First-principles data

Compound & Space group & System & Theory & a [Å] & b [Å] & Length of lattice vector c [Å] & Average nearest-neighbor distance at the 6-coordinate dopant site [Å] & ΔV_atom/V_atom [%] \\
\hline
Ti2CrN3 & No. 71 & Bi incorporated on the Ti sublattice, Bi doping level: 10% & DFT (PBEsol) & 3.010 & 4.255 & 8.877 & 2.284 & 5.349 \\